MnPt (P4/mmm), neutral Mn vacancy, Mn-rich by r²SCAN -> defect formation energy 2.05 eV